MgZrZn$_2$ (space group P4/mmm), (110)-oriented surface, thickness t = 4.4 Å by r²SCAN+SOC => electron work function 3.48 eV
RuCu$_2$Al$_6$ (space group P$\bar{3}$m1), copper-site silver (AgCu), site fraction 1/8 by HSE => D(E) averaged from about 0.4 eV below to about 0.4 eV above E$_F$ 0.301 states/eV per atom
Hf$_3$Pb (space group Pm$\bar{3}$m) by GGA-PBEsol => bulk modulus B 113 GPa
Cr$_2$Se$_3$ (space group P$\bar{3}$1c) by r²SCAN => unit cell dimension a 6.333 Å, lattice parameter c 11.79 Å
In$_5$AlSb$_6$ (space group P3m1) by revM11 => computed largest eigenvalue gap in the neighborhood of the Fermi level 4.143 eV, computed energy of the lowest unoccupied state relative to the highest occupied state 4.143 eV
BaSrCdPBi (space group Cmc2$_1$), (100)-oriented surface, thickness t = 6.9 Å by GGA-PBEsol => VBM depth below vacuum 3.53 eV
Zn3Mo2O9 (space group P21/m), Te substituting for Zn (site 2 of 3), 1 in 6 by r²SCAN => computed largest eigenvalue gap in the neighborhood of the Fermi level 1.474 eV, computed energy of the lowest unoccupied state relative to the highest occupied state 1.474 eV
Ca$_3$CuN$_2$S (space group P4/mmm) by HSE => magnetic moment per atom 0.14 Bohr magnetons per atom
HgZn4STe4 (space group Imm2) by GGA-PBEsol => v$_t$ (polycrystal) 1.933 km s⁻¹, elastic Debye temperature θ$_D$ 213.9 K
ScCuSe$_2$ (space group P3m1) by GGA-PBEsol => computed VBM–CBM gap 0.53 eV
Zr$_2$Si (space group I4/mcm), silicon-site cadmium (CdSi), 12.5% Cd doping by SCAN+rVV10 => D(E) averaged from about 0.4 eV below to about 0.4 eV above E$_F$ 0.663 states/eV per atom
CaCuAs (space group P$\bar{6}$2m), (10$\bar{1}$0)-oriented surface, thickness t = 17.5 Å by HSE => computed lowest direct band-gap energy E$_{dir}$ 0.307 eV